* Rb3AuC4N4 in R3c: r²SCAN density ρ 3.468 g/cm^3, mean NN distance 1.694 Å, cell length a 10.09 Å, unit cell dimension c 18.18 Å, mean Rb–neighbor distance (10 nearest neighbors) 3.248 Å
* Na5Sn2 in R-3m: GGA-PBEsol ΔHf -0.2 eV/atom
* Co3IrSb4Te4 in R3: ωB97X (remark: doubtful: it includes the strain energy of another functional's geometry) ΔE_mix vs. P213 IrSbTe and P213 CoSbTe 7.871 meV per atom
* MgLu3O in R-3m, at the lattice parameters of MgGd3O: HISS calculated energy band gap 0.0 eV
* Mg2Pb3S5 in R-3m: rev-vdW-DF2 average volume per atom 24 Å³ per atom
* TaZn3 in Pm-3m: r²SCAN electronic DOS in a window of about ±0.2 eV centered on the Fermi energy 0.297 states/eV per atom, Fermi velocity averaged over the Fermi surface 6.205 10⁵ m/s, unscreened plasma energy averaged over polarisation directions 4.820 eV, direction-averaged ρλ 15.12 10⁻¹⁶ Ω m²
* Ba6ZrSe8 in Fm-3m: vdW-DF3-opt1 average volume per atom 36 Å³ per atom
* HgGa4Bi4Se in R3m: r²SCAN ΔHf -0.1 eV/atom